Simulation summary

With hybrid DFT (HSE06), we obtain for LuSbSe [I4/mmm] a theoretical energy band gap of 0.0 eV.
Calculations on hexagonal NaLiO2 [P-6m2] with HISS yield a theoretical energy band gap of 5.1 eV.
With DFT-PBEsol, we obtain for tetragonal WFe2Ni [I4/mmm] a theoretical energy band gap of 0.0 eV.
With LC-ωPBE, we obtain for monoclinic AuP2 [P21/c] a theoretical energy band gap of 4.5 eV.
With TM, we obtain for orthorhombic HfSnO4 [Cmmm] a theoretical energy band gap of 2.5 eV.
With DFT-PBEsol, we obtain for tetragonal SrFe2PAs [I4mm] a theoretical energy band gap of 0.0 eV.
Calculations on tetragonal LaAsO4 [I41/amd] (with the lattice vectors of InAsO4) with DD-RSH-CAM yield a theoretical energy band gap of 9.0 eV.
With GW (G₀W₀@HSE06), we obtain for tetragonal LiZn2GaO4 [I-42m] a theoretical energy band gap of 4.4 eV.
Calculations on trigonal Ca2CdO3 [P-3m1] (with the lattice vectors of Sr2CdO3) with DD-RSH-CAM yield a theoretical energy band gap of 4.0 eV.
Calculations on rhombohedral IrPt3Rh4 [R-3m] (at 1.5 gigapascals) with hybrid DFT (HSE06) yield a theoretical energy band gap of 0.0 eV.
With CAM-B3LYP, we obtain for tetragonal CsLiMgS2 [I-4m2] a theoretical energy band gap of 7.4 eV.
Calculations on Sc2InGaN4 [P3m1] (+1.6% uniaxial strain along [0001], other dimensions held) with hybrid DFT (HSE06) yield a theoretical energy band gap of 2.4 eV.
Calculations on orthorhombic InAl3N4 [Amm2] (under uniaxial strain of -2.4% in the [100] direction) with B1WC yield a theoretical energy band gap of 3.0 eV.
Calculations on tetragonal Ba5In [P4/mmm] with r²SCAN+SOC yield a theoretical energy band gap of 0.0 eV.
Calculations on ZnInGaTe2S2 [P1] with DD-r²SCANH yield a theoretical energy band gap of 2.3 eV.
With OFR2, we obtain for tetragonal PdCu2Al3 [P4/mmm] a theoretical energy band gap of 0.0 eV.
Calculations on Cu2ZnSnS4 [I-4] (+1.2% biaxial strain in the (001) plane) with hybrid DFT (HSE06) yield a theoretical energy band gap of 1.2 eV.
Calculations on trigonal GaAl2PAs2 [P3m1] with BLYP yield a theoretical energy band gap of 1.5 eV.
With hybrid DFT (HSE06), we obtain for monoclinic Sr2Ca4TeSe5 [C2/m] a theoretical energy band gap of 2.7 eV.
With AM05, we obtain for monoclinic SrCa2PbTe4 [P2/m] a theoretical energy band gap of 1.9 eV.
With r²SCAN+SOC, we obtain for YZrSnC [P-3m1] a theoretical energy band gap of 0.0 eV.
With hybrid DFT (HSE06), we obtain for trigonal Ag2LaAs2 [P-3m1] a theoretical energy band gap of 0.0 eV.
Calculations on cubic Sc6Ga2N [Fm-3m] with hybrid DFT (HSE06) yield a theoretical energy band gap of 0.0 eV.
Calculations on tetragonal B2PAs [I-42d] with DD-r²SCANH yield a theoretical energy band gap of 1.9 eV.
With hybrid DFT (HSE06), we obtain for Mg2Zn3S4Se [Imm2] a theoretical energy band gap of 3.4 eV.
Calculations on rhombohedral CaMgS2O8 [R-3] with GW (G₀W₀@HSE06) yield a theoretical energy band gap of 9.7 eV.
Calculations on monoclinic CaSbO2Cl [P21/m] with evGW@r²SCAN yield a theoretical energy band gap of 5.6 eV.
Calculations on rhombohedral Ba2LaRuO6 [R-3] (under uniaxial strain of -1% in the [11-20] direction) with DFT-PBEsol (remark: not the ground state; doubtful: the gap is so narrow that the bands may be crossed or inverted) yield a theoretical energy band gap of 0.1 eV.
Calculations on Cs3LuBrCl5 [P1] with PBEsol+D3 yield a theoretical energy band gap of 4.6 eV.
Calculations on trigonal Hf2SnS3Se3 [P3m1] ((0001) in-plane biaxial strain of -1.5%) with HSE06+D3(BJ) yield a theoretical energy band gap of 0.6 eV.
With r²SCAN+rVV10, we obtain for ScInSb2Se6 [R3m] a theoretical energy band gap of 0.4 eV.
With DFT (LDA), we obtain for trigonal MgZn3Se2Te2 [P3m1] ((0001) in-plane biaxial strain of -2.4%) a theoretical energy band gap of 0.5 eV.